First-principles data

- the third transition state in the aqueous cleavage of the Y-O bond of Y(OH)F(H2O)-OY(OH)2(H2O) (a cluster model of Y2O3) by HF2⁻, 3 further explicit waters, etchant at 1 mol/L, a path on which the metal first binds the new group; at this point: Y-O forms and Y-O breaks: B3LYP-D4/C-PCM internuclear distance of the scissile Y–O bond to the leaving group 3.125 Å, imaginary frequency magnitude 72 1/cm, interatomic distance r(Y-O) for the developing bond 2.463 Å, forming bond–leaving group bond angle 52 °